First-principles data

| compound | system | theory | remark | net growth per cycle (GPC) of Ir at 300 °C [atoms/nm²] |
|---|---|---|---|---|
| thermal ALD of Ir on Ir(111) using Ir(Me-amd)(CO)2 and N2O | doses: 10 Pa for 2 s then 100 Pa for 10 s, with 5 s purges, Me-amd: N,N'-dimethylacetamidinate | a mean-field microkinetic model on rev-vdW-DF2 (worse than guessing on published processes) | this model missed its lab check; the model has no sink for the precursor's carbon, so any that stays limits growth; self-limited growth | 26 |